## trigonal TiTaNbC3 [P-3m1], P-3m1 order with 33% unlike pairs
WC results
remark: doubtful: it includes the strain energy of another functional's geometry
formation energy per atom: -0.78 eV atom⁻¹

## tetragonal RuIrNiAl3 [P4mm]
MACE-MPA-0 (machine-learned potential) results
formation energy per atom: -0.78 eV atom⁻¹

## monoclinic CuCl2 [P21/c]
DFT-PBE results
formation energy per atom: -0.46 eV atom⁻¹
experimental value: CuCl2 (C2/m): formation enthalpy = -52.3 kcal/mol (298 K)

## orthorhombic ZrMnNi2 [Amm2]
AM05 results
remark: doubtful: it includes the strain energy of another functional's geometry
formation energy per atom: -0.11 eV atom⁻¹

## Nb3AsP2 [Cm], Cm order with 50% unlike pairs
DFT-PBE results
remark: doubtful: it includes the strain energy of another functional's geometry
formation energy per atom: -0.90 eV atom⁻¹

## TaN [P63/mmc]
PET-OMat-S (machine-learned potential) results
formation energy per atom: -0.96 eV atom⁻¹
experimental value: TaN (phase not stated): formation enthalpy = -243.3 kJ/mol (298 K)

## orthorhombic Ge7C [Pmn21]
r2SCAN+SOC results
remark: doubtful: it includes the strain energy of another functional's geometry
formation energy per atom: 0.34 eV atom⁻¹

## tetragonal RbCuTiN2 [P-4m2]
RPBE results
remark: doubtful: it includes the strain energy of another functional's geometry
formation energy per atom: -0.38 eV atom⁻¹

## tetragonal LiAg3Cl2Br2 [P4mm]
DFT-PBE results
formation energy per atom: -0.74 eV atom⁻¹

## trigonal ordered MoS1.5Se0.5 [P3m1]
PET-OMat-S (machine-learned potential) results
remark: doubtful: it includes the strain energy of another functional's geometry
formation energy per atom: -0.81 eV atom⁻¹

## Sb2OSeTe [R3m]
r2SCAN+rVV10 results
remark: doubtful: it includes the strain energy of another functional's geometry
formation energy per atom: -0.37 eV atom⁻¹

## tetragonal Ba2CaTa3O9 [P4/mmm]
DFT-PBE results
remark: doubtful: it includes the strain energy of another functional's geometry
formation energy per atom: -2.90 eV atom⁻¹

## Ga3AlP2As2 [P3m1]
DFT-PBEsol results
formation energy per atom: -0.39 eV atom⁻¹

## trigonal LaTiO3 [P3m1]
SevenNet-l3i5 (machine-learned potential) results
formation energy per atom: -2.92 eV atom⁻¹

## Mg2ScNbO6 [P4/mmm]
MACE-MPA-0 (machine-learned potential) results
formation energy per atom: -2.51 eV atom⁻¹

## trigonal SrCd2PSb [P3m1]
DFT-PBEsol results
formation energy per atom: -0.52 eV atom⁻¹